Calculated properties

DFT (PBEsol) predicts that CdZnSi2O6 [R3] (+1% uniaxial strain along [1-100]) has a length of lattice vector a of 4.867 Å, a lattice parameter c of 14.48 Å, a mass per unit volume of 5.573 g/cc, a mean NN distance of 1.841 Å, a smallest first-neighbour distance of cadmium of 2.154 Å and a distance from cadmium to the furthest atom in its first coordination sphere of 2.445 Å.